Computed values

formula  symmetry  case  functional  remark  result
amorphous Al2O3 with 7.2 OH per nm²  -  reaction O-H* + Ru(EtCp)2 → O-Ru(EtCp)* + EtCpH (Ru(EtCp)2 = bis(ethylcyclopentadienyl)ruthenium) at a full inhibitor layer of aniline (bound by aniline + OH* → C6H6N* + H2O; 4.5 per nm²), 1.11 nm² cell, gas at 10 Pa  transition-state theory on r2SCAN+rVV10  not checked against measurements; from a constrained structure, not a true saddle; one patch of a glass that a learned potential made; the slab has a lower form; with estimated vibrations  log10 A (s⁻¹), reaction from the adsorbed state, 250 °C 11.9; log10 of the surface reaction rate constant relative to the adsorbed state, k in s⁻¹, T = 250 °C -77.9
a-InZnO (In:Zn = 2:1)  -  In atom (bonded to 6 O; 3.07 Å from the defect) at interstitial H (charge -1; as a hydroxyl; nearest metals Zn at 2.2 Å, In at 2.6 Å, Zn at 2.9 Å, In at 3.1 Å and In at 3.1 Å)  r2SCAN  such values missed their lab check, which had only other elements; a learned potential made the glass; the structure isn't a minimum in HSE06; it may ionize in a larger cell; metals trap two of the electrons, and in HSE06 such forms are almost never as stable as charge +1; includes a lasting rearrangement of the glass  ¹¹⁵In NMR quadrupolar coupling parameter C_Q -126 MHz; quadrupolar asymmetry 0.60
amorphous HfO2 with 6.7 OH per nm²  -  reaction O-H* + SiMe3(OMe) → O-SiMe3* + MeOH (SiMe3(OMe) = methoxytrimethylsilane), 1.19 nm² cell  r2SCAN+rVV10  one patch of a glass that a learned potential made  bond distance of the new Si-O bond in the final state 1.64 Å
gas-phase reaction Rh(EtCp)(cod) → Rh(cod) + EtCp  -  cod: 1,5-cyclooctadiene  a collision-limit estimate on r2SCAN-D4//PBE0-D3(BJ) with Lindemann falloff  not checked against measurements  lg(k_upper / s⁻¹) at 300 °C, 100 Pa of N2 -13.0
Ru2Al3  No. 139  Co dopant on an Al site, Wyckoff position 4e (Al)  RPBE  not checked against measurements  defect formation energy relative to the lowest-energy Co site at the Ru-rich limit where a native defect becomes spontaneous 0.00 eV; defect formation energy relative to the lowest-energy Co site at the Al-rich limit where a native defect becomes spontaneous 2.61 eV; formation energy above that of the most favorable Co site, for chemical potentials at the middle of their allowed range 0.88 eV
RuTi  No. 221  Al dopant on a Ti site  RPBE on r2SCAN geometries  not checked against measurements  dissolution energy of Al with elemental bulk Al and Ti as reference states -0.38 eV
amorphous form of Ga2O3  -  O atom (neighbours Ga at 1.77 Å (which has 4 O), Ga at 1.94 Å (3 O), Ga at 1.95 Å (6 O); 3.23 Å from the defect) at an O vacancy (charge 0; the missing O was bonded to 3 Ga; nearest metals Ga at 1.7 Å, Ga at 1.9 Å, Ga at 3.1 Å, Ga at 3.2 Å and Ga at 3.7 Å)  LAK ΔSCF on r2SCAN geometries  not checked against measurements; a learned potential made the glass; includes a lasting rearrangement of the glass  core-electron binding energy shift ΔCEBE of O 1s from the O mean in the defect-free film -0.88 eV
Rh  No. 225  -  PBEsol on rescaled r2SCAN geometries  not checked against measurements  bulk ballistic conductance per unit area along [111] at 300 K 2.22 ×10¹⁵ S/m²
TiFe  No. 221  r²SCAN geometry  HSE06 + Boltzmann transport with a constant mean free path  the same calculation in r2SCAN missed its lab check  initial slope dρ_H/dB of the ordinary Hall resistivity at 295 K (negative if electron-like) 4.41 ×10⁻¹⁰ m³/C
β-Si3N4(0001) surface terminated with 6.0 NH2 and 6.0 NH per nm²  -  band of the symmetric C-H stretch of CH3 bonded to Si (2 modes per cell) at the reacting site after the step N-H* + SiMe3Cl → N-SiMe2Cl* + CH4, 1.5 nm² surface cell  rev-vdW-DF2  such values missed their lab check in r2SCAN+rVV10; the product may have lower forms  ω_harm (intensity-weighted mean) 2936 cm⁻¹
quartz (SiO2)  No. 154  interstitial B, in the q = +3 charge state  r2SCAN  -  mean QTAIM charge q(O) of 4 atoms 1.5 Å from the centre of the defect -1.63 e; mean QTAIM charge q(Si) of 2 atoms 2.4 Å from the centre of the defect 3.20 e; mean QTAIM charge q(Si) of 2 atoms 3.0 Å from the centre of the defect 3.22 e; mean QTAIM charge q(Si) of 2 atoms 3.1 Å from the centre of the defect 3.22 e; mean QTAIM charge q(O) of 2 atoms 3.2 Å from the centre of the defect -1.61 e; mean QTAIM charge q(O) of 3 atoms 3.4 Å from the centre of the defect -1.60 e
pristine Ru(0001) against hydroxylated m-ZrO2(-111) carrying 4.5 μ-OH per nm²  -  initial uptake of tricarbonyl(trimethylenemethane)ruthenium after the inhibitor 3-hexyne (100 Pa; a layer with a one-molecule gap in each cell wherever it stays), P_prec = 10 Pa  transition-state theory on r2SCAN+rVV10 (no better than guessing on published processes)  this method missed its lab check on sticking probabilities; first steps on ideal surfaces, not a film's selectivity; the limits are for a further step that takes 1 s or no time; this approach missed its lab check on selectivity; uptake on Ru(0001) is rough; uptake on ZrO2 is rough  lower limit of the common logarithm of the Ru(0001)-to-ZrO2 uptake-rate ratio at 150 °C -6.7; lower limit of the common logarithm of the Ru(0001)-to-ZrO2 uptake-rate ratio at 250 °C -5.4; lower limit of the common logarithm of the Ru(0001)-to-ZrO2 uptake-rate ratio at 350 °C -4.5; upper bound for the uptake rate on Ru(0001) relative to that on ZrO2, as log10, at 150 °C -1.3; upper bound for the uptake rate on Ru(0001) relative to that on ZrO2, as log10, at 250 °C 1.3; upper bound for the uptake rate on Ru(0001) relative to that on ZrO2, as log10, at 350 °C 1.2